Simulation summary

Crystal & Space group & System & Method & Electron affinity [eV] \\
\hline
triclinic potassium dimolybdate & P-1, triclinic & (100) surface, O-terminated, with O beneath, from the bulk band edges & HSE06 & 3.16 \\
trigonal ordered MgSe$_{0.5}$S$_{0.5}$ & P3m1, trigonal & (10-10) surface, MgS-terminated, with MgSe beneath, from the bulk band edges & HSE06 & 2.76 \\